- CdSnSe2 [P-1]: PBEsol calculated ε(lowest unoccupied) − ε(highest occupied) 0.000 eV
- Ta4Ir [I4/m], point defect Co_Ir, 1 in every 5 substituted: OFR2 DOS within ~0.4 eV of EF 0.721 states/eV per atom